Simulation summary

compound & space group & system & functional & remark & result \\
\hline
clean (110) surface of tungsten & - & reaction Ru(PhEt)(Et-chd) → Ru(PhEt)* + Et-chd* (Ru(PhEt)(Et-chd) = (1-ethyl-1,4-cyclohexadiene)(ethylbenzene)ruthenium), 1.13 nm² cell, gas at 10 Pa & transition-state theory on rev-vdW-DF2//r2SCAN+rVV10 & this method missed its lab check on sticking probabilities; crowded by its periodic images; from a constrained structure, not a true saddle; the adsorbed molecule has a nearly broken bond; with estimated vibrations & base-10 logarithm of the per-site net rate in s⁻¹ at 150 °C, assuming no competing reactions 4.1; base-10 logarithm of the per-site net rate in s⁻¹ at 250 °C, assuming no competing reactions 4.1; base-10 logarithm of the per-site net rate in s⁻¹ at 350 °C, assuming no competing reactions 4.1; base-10 logarithm of the per-site net rate in s⁻¹ at 450 °C, assuming no competing reactions 4.0 \\
added Y atom in a-SiCN:H (H content 39 at.%) & - & charge +3, mean over cells' lowest sites & r2SCAN & this method missed its lab check; the glass is a bond-switching model & first-neighbour distance of the Y atom 2.22 Å \\
N_O-H complex near the a-HfO₂/a-InGa₃Zn₂O₈ interface & - & 6.4 Å into the amorphous InGa3Zn2O8 from interface 1 & HSE06 & one site in one model; includes a wider rearrangement of the stack; its depth differs with its charge; not checked against measurements & H binding energy relative to interstitial H 4.9 Å into a-InGa₃Zn₂O₈, positive if bound, E_F at the VBM of a-InGa₃Zn₂O₈ -0.22 eV \\
dissociation of cyclo[CH(SiI₃)CHCHCHCH]* into cyclo[CH(SiI₂)CHCHCHCH]* and I* on the Si-terminated (112) surface of tetragonal MoSi₂ & - & - & rev-vdW-DF2 & not checked against measurements; the surface itself rearranges & ΔE_r (each adsorbed species calculated separately) -1.38 eV \\
Ge(OH)₂F–SiH₃ molecule in water & - & before any attack on the bond shown by the dash & B3LYP-D4/C-PCM & - & distance between the central Ge and the leaving Si 2.399 Å \\
gaseous TiF4(PH3)⁻ & - & doublet, in loosely held pieces, anion of: tetrafluoro(phosphine)titanium & ωB97X-D3(BJ) & - & Hirshfeld partial charge on titanium 0.47 e; lowest Hirshfeld partial charge on any F atom -0.36 e; highest q_Hirshfeld among the F atoms -0.33 e; Hirshfeld spin population on the Ti atom 0.91; spin population (Hirshfeld) of each fluorine atom 0.02 \\
dissociation of adsorbed BH₂OC(CF₃)(CHC(CF₃)(O)) into adsorbed BHOC(CF₃)(CHC(CF₃)(O)) and an adsorbed H atom on the (0001) surface of Ru & - & - & r2SCAN+rVV10//rev-vdW-DF2 & the same calculation in rev-vdW-DF2 missed its lab check; DFT didn't follow the whole path & reaction barrier measured from the adsorbed reactant 0.09 eV; transition-state energy referenced to the vapor-phase reactant -3.83 eV \\
isolated neutral Li–Au atom pair & - & lowest electronic state found, head-on collision, by centre-of-mass energy & scalar-relativistic MP2 & not checked against measurements & r_min(E = 1000 eV) 0.358 Å; r_min(E = 3000 eV) 0.2238 Å \\
F transfer to the surface (SiClF* → SiCl* + F*) on the Si-terminated C54-TiSi₂(111) slab with a preadsorbed Si adlayer of 17.6 atoms nm⁻² & - & 1.36 nm² cell & RPBE//rev-vdW-DF2 & the surface itself rearranges; the layer rearranges into a lower form than its reference; the layer has a lower arrangement that the search missed; the search may have missed a lower arrangement of the layer & reaction barrier measured from the adsorbed reactant 1.12 eV \\
clean TiN (100) facet & - & reaction [C6H6N]* + Ru(PhEt)(Et-chd) → [C6H6N]Ru(PhEt)* + Et-chd (Ru(PhEt)(Et-chd) = (1-ethyl-1,4-cyclohexadiene)(ethylbenzene)ruthenium) at a full inhibitor layer of aniline (bound by aniline → C6H6N* + ½ H2; 4.5 per nm²), 1.78 nm² cell & optB88-vdW//r2SCAN+rVV10 & not checked against measurements; from a constrained structure, not a true saddle; its electronic state is in doubt & saddle-point energy relative to the isolated reactants 5.57 eV; activation energy from the adsorbed state 6.34 eV \\
gallium nitride & P6₃mc, #186 & 90° basal-plane Shockley partial, Burgers vector 1/3⟨1-100⟩, line along ⟨11-20⟩, glide plane (0001), lowest core structure found, dipole array with cores 15 Å apart & r2SCAN & the same calculation in HSE06 missed its lab check & E_HOMO − E_VBM(bulk) over both dislocation cores, with bulk E_g = 2.37 eV 0.70 eV; LUMO energy above the bulk valence-band edge, both cores considered, with a bulk bandgap of 2.37 eV 1.90 eV \\
CH₄ on pristine cubic (bixbyite) In₂O₃(111) & - & coverage 0.56 per nm², intact & ωB97M-V//r2SCAN+rVV10 & - & E_slab+ads − E_slab − E_ads,free -0.32 eV \\
amorphous InGaZnO4 (cooled at 3 K/ps) & - & In atom (bonded to 6 O; 2.64 Å from the defect) at interstitial H (charge -1; as a hydroxyl; nearest metals Ga at 2.4 Å, Ga at 2.4 Å, In at 2.6 Å, In at 2.7 Å and In at 2.9 Å) & r2SCAN & such values missed their lab check, which had only other elements; a learned potential made the glass; metals trap two of the electrons, and in HSE06 such forms are almost never as stable as charge +1; the sign means little, as η is near 1 & ¹¹⁵In C_Q -272 MHz; electric field gradient asymmetry parameter 0.95 \\
aqueous cleavage of the Si-H bond of Si(BH3⁻)(SiH3)(OH)-H (a cluster model of silicon with boron) by HF2⁻ & - & 3 further explicit waters, etchant at 1 mol/L, direct path with no adduct & r2SCAN-D4/SMD//B3LYP-D4 & this method missed its lab check; the change with temperature is unreliable; continuum solvation is poor at so high a charge & log₁₀(k_TST/s⁻¹) per bond (80 °C, [etchant] = 1 M) -1.3 \\
gaseous ZrH3 & - & name: zirconium trihydride & binary-encounter-Bethe (BEB) theory on Hartree-Fock orbitals with an ωB97M-V threshold & not checked against measurements; Hartree-Fock's electronic state may differ from DFT's & total ionisation cross section σ_ion for 8 eV electrons 0.0457 Å²; total ionisation cross section σ_ion for 10 eV electrons 0.318 Å²; total ionisation cross section σ_ion for 12 eV electrons 0.809 Å²; total ionisation cross section σ_ion for 15 eV electrons 2.24 Å²; total ionisation cross section σ_ion for 20 eV electrons 4.05 Å²; total ionisation cross section σ_ion for 30 eV electrons 5.87 Å² \\
gas-phase reaction cyclo[CH2CHCHCH2CHCHCHCH] → cyclo[CHCHCHCHCHCHCHCH] + H2 & - & - & transition-state theory on ωB97M(2)//PBE0-D3(BJ) with Lindemann falloff & the same calculation in ωB97M-V missed its lab check on main-group rates & log10 k(T, p) in s⁻¹ for T = 300 °C, p = 100 Pa, bath gas N₂ -14.7 \\
clean (110)-oriented RuAl surface & - & surface Ru atom (bonded to 6 Al and 4 Ru, and to Cl and Hf of the adsorbate; 0.2 Å above the adsorbate-free surface's top heavy atom) beside reacted HfCl4 (split into Cl3Hf (on Al and Ru) and Cl (on Al and Ru)), coverage 1.00 per nm² & RPBE ΔSCF on r2SCAN+rVV10 geometries & its lab check passed, but had no case like this; other products may be lower & ΔBE(Ru 3d5/2) vs. the substrate peak 0.14 eV \\
an O vacancy near the interface of amorphous Al2O3 on amorphous InGa3Zn2O8 & - & 2.0 Å into the amorphous Al2O3 from interface 1 & HSE06 & one site in one model; a metastable level; this method missed its lab check & +1/0 trap level above the valence band edge of amorphous InGa₃Zn₂O₈ 2.50 eV \\
ordered In₀.₇₅Al₀.₂₅As & P4̄3m, #215 & molybdenum replacing aluminum, an ordered alloy & HSE06 & spin-orbit coupling matters here, and is left out; less sure for a partly filled d or f shell & (+1/0) CTL above the VBM 0.99 eV; (+1/0) CTL below the CBM 0.05 eV \\
atomic H adsorbed on fluorinated α-Al2O3(0001), with 15.3 bridging F per nm² & - & coverage 0.73 per nm² & ωB97M-V//r2SCAN+rVV10 & not checked against measurements & E_slab+ads − E_slab − E_ads,free 0.01 eV; adsorption energy with respect to 1/2 H₂(g) 2.37 eV \\
LuPd₃ & Pm3̄m, #221 & r2SCAN structure & HSE06 & - & Fermi velocity averaged over the Fermi surface 9.09 ×10⁵ m/s \\
silver & Fm3̄m, #225 & free-standing (111) nanofilm (thickness 0.95 nm), 4 atomic layers & RPBE on rescaled r2SCAN geometries & not checked against measurements & formation energy per atom relative to the parent bulk crystal at 0 K 0.131 eV per atom; excess energy per unit nominal surface area at 0 K 0.55 J/m^2 \\
reaction Mo(CH2CHCH2)Cp(CO)2(g) + 6 O3(g) → Mo(s) + 10 CO2(g) + 5 H2(g) & - & - & optB88-vdW//rev-vdW-DF2 & this method missed its lab check, putting depositions too far uphill & ΔE_rxn (electronic) -44.61 eV; Gibbs free energy change at 200 °C for gaseous reactants and products each at 1 bar -49.88 eV; Gibbs free energy change at 300 °C for gaseous reactants and products each at 1 bar -50.86 eV; Gibbs free energy change at 400 °C for gaseous reactants and products each at 1 bar -51.84 eV \\
tungsten disilicide & I4/mmm, #139 & random substitution of silicon by germanium, 12.2 per 100 lattice sites, or 18% of the Si sites & r2SCAN on PBEsol geometries & - & N(E_F) 0.085 states/(eV atom) \\